When Er₄Si₂O₇S₃ in I4₁/amd is calculated with r2SCAN meta-GGA, the nearest neighbours (Si–O) is 1.62 Å, the nearest neighbours (Er–O) is 2.25 Å and the nearest neighbours (Er–S) is 2.74 Å. We ran r2SCAN meta-GGA on the Pd-Au-Zn compound PdAu₅Zn₆ in Immm and found that its interband ε2 (0.5 eV) is 48, its interband ε2 (0.75 eV) is 25, its interband ε2 (1 eV) is 9.5, its interband ε2 (1.25 eV) is 4.8, its interband ε2 (1.5 eV) is 3.6 and its interband ε2 (2 eV) is 3.9. We ran r2SCAN+rVV10 on Sb-121 Moessbauer spectrometry of barium silver bismuth antimonide BaAg₂BiSb in P4/nmm and found that its isomer shift against InSb (Sb) is 1.19 mm/s, its quadrupole coupling (Sb) is -1.88 mm/s, its field gradient Vzz (Sb) is 4.29 ×10²¹ V/m² and its field gradient's asymmetry (Sb) is 0.00. We ran r2SCAN+rVV10 on C12H13ClO in Cc and found that its mean electron mass is 6.00 electron masses. When Y₄SbPTe₂ in P2/m is calculated with r2SCAN+rVV10, the plasma frequency is 3.48 eV, the rms Fermi velocity is 5.63 ×10⁵ m/s, the resistivity times mean free path is 24.2 ×10⁻¹⁶ Ω m², the lowest plasma frequency is 3.03 eV, the highest plasma frequency is 3.79 eV and the resistivity times mean free path along best axis is 20.5 ×10⁻¹⁶ Ω m². We ran r2SCAN meta-GGA on the lanthanum bismuth scandium oxide LaBiScO₂ in Cmcm and found that its interband ε2 (0.5 eV) is 3.8, its interband ε2 (0.75 eV) is 0.89, its interband ε2 (1 eV) is 0.36, its interband ε2 (1.25 eV) is 0.33, its interband ε2 (1.5 eV) is 0.67 and its interband ε2 (2 eV) is 1.5. When CaGeBr₄ in C2/m is calculated with r2SCAN+rVV10, the electrons per atom (filled shells, Ge 4s) is 2.0, the band centre from the valence band top (filled shells, Ge 4s) is -6.05 eV, the electrons per atom (filled shells, Ge 4p) is 1.6, the electrons per atom (filled shells, Br 4p) is 5.5 and the band centre from the valence band top (filled shells, Br 4p) is -2.16 eV. When the lithium titanium vanadium oxide Li₂TiV₃O₈ in R3̄m is calculated with r2SCAN+U, the states at the Fermi level is 0.089 per eV per atom. We ran r2SCAN+rVV10 on tantalum(V) oxybromide in C2/m and found that its quadrupole coupling size (O) is 0.177 MHz and its highest NQR line (O) is 0.053 MHz. When the niobium molybdenum gallium carbide NbMoGaC in P6₃mc is calculated with r2SCAN meta-GGA, the reflectance (450 nm) is 51 %, the reflectance (550 nm) is 45 %, the reflectance (633 nm) is 46 % and the reflectance (650 nm) is 48 %. When Ti2NbSe4 in C2/m is calculated with r2SCAN meta-GGA, the nearest neighbours (Ti–Se) is 2.54 Å and the nearest neighbours (Nb–Se) is 2.63 Å. When the manganese tin bromide Mn₅SnBr₁₂ in C2/m is calculated with HSE06 hybrid DFT, the theoretical band gap with spin-orbit coupling is 3.45 eV. When the Pd-Cu-Al compound Pd₈CuAl₂ in C2/m is calculated with r2SCAN meta-GGA, the nearest neighbours (Pd–Al) is 2.49 Å and the nearest neighbours (Pd–Cu) is 2.54 Å. When Tl2TiI2Br4 in I4/mmm is calculated with r2SCAN+rVV10, the band centre from the valence band top (filled shells, I 5p) is -1.58 eV, the electrons per atom (filled shells, Br 4p) is 5.3 and the band centre from the valence band top (filled shells, Br 4p) is -2.16 eV. When W2Ir2PtB5 in Imm2 is calculated with r2SCAN meta-GGA, the states at the Fermi level per eV per atom of its element (W 5d) is 0.61, the states at the Fermi level per eV per atom of its element (Ir 5d) is 0.53, the states at the Fermi level per eV per atom of its element (Pt 5d) is 0.44 and the states at the Fermi level per eV per atom of its element (B 2p) is 0.084. We ran r2SCAN meta-GGA on the Mg-Rh-Pt compound MgRhPt in Imma and found that its shear modulus is 75.7 GPa, its Young's modulus is 198 GPa, its Poisson ratio is 0.31, its density is 10.8 g/cm³, its hydrostatic bulk modulus is 172 GPa and its universal anisotropy index is 0.59.